First-principles data

We ran r2SCAN on Ca2NiCoN2 (P4_2/mnm) and found that its magnetic moment per atom is 0.2 μB/atom.
We ran r2SCAN on YTi31C32 (Pm-3m) and found that its magnetic moment per atom is 0.0 μB/atom.
We ran r2SCAN+rVV10 on GaMo3Te3 (P-3) and found that its magnetic moment per atom is 0.0 μB/atom.
We ran r2SCAN+rVV10 on WRe2I9 (P21/m) and found that its magnetic moment per atom is 0.0 μB/atom.
When VO2(OH) (P2_1/c) is calculated with r2SCAN+U+rVV10, the magnetic moment per atom is 0.0 μB/atom.
We ran r2SCAN on Ag8CrV7F48 (C2/m) (remark: the magnetic order is undecided) and found that its magnetic moment per atom is 0.0 μB/atom.
When AlZr3GeSiTe3 (Pmn2_1) is calculated with r2SCAN+rVV10, the magnetic moment per atom is 0.0 μB/atom.
When BaBi7V8O32 (P1) is calculated with r2SCAN, the magnetic moment per atom is 0.0 μB/atom.
When Mg16Si7PoO32 (P-43m) is calculated with r2SCAN0, the magnetic moment per atom is 0.0 μB/atom.
When YMgGaO4 (Pnma) is calculated with r2SCAN, the magnetic moment per atom is 0.0 μB/atom.
We ran r2SCAN on La16Au23Al7SiI (P1) and found that its magnetic moment per atom is 0.0 μB/atom.
We ran r2SCAN on Ba35GdGe16O4 (Pm) and found that its magnetic moment per atom is 0.0 μB/atom.
We ran r2SCAN+rVV10 on Gd2IrTe (Cmcm) (remark: the magnetic order is undecided) and found that its magnetic moment per atom is 3.7 μB/atom.
When Ag16Al16GeSe23S8 (P2) is calculated with r2SCANh, the magnetic moment per atom is 0.0 μB/atom.
We ran r2SCAN on AgPd7O12 (P2/m) (remark: the magnetic order is undecided) and found that its magnetic moment per atom is 0.0 μB/atom.
When Cs3ICl2 (P4/mmm) is calculated with r2SCAN+rVV10, the magnetic moment per atom is 0.0 μB/atom.